First-principles data

DFT-LDA gives AgMnF3 in Pm-3m (remark: without LO-TO splitting) a highest optical phonon frequency at Γ of 520 cm⁻¹.